| compound | case | functional | remark | core-level Al 2p3/2 binding energy (from the vacuum level of the adsorbate-free surface, calibrated to one measured line) [eV] |
|---|---|---|---|---|
| amorphous Al₂O₃ surface at a coverage of 7.2 F atoms per nm² | surface Al atom (bonded to F and 4 O, and to O of the adsorbate; 1.7 Å below the adsorbate-free surface's top heavy atom) beside intact adsorbed EtOH, coverage 0.90 × 10¹⁴ cm⁻² | PBEsol ΔSCF on r2SCAN+rVV10 geometries | its lab check passed, but had no case like this; one small patch, and a learned potential made the glass; the surface is metastable, as it has a lower form; its calibration, in a metal, may not carry over | 81.57 |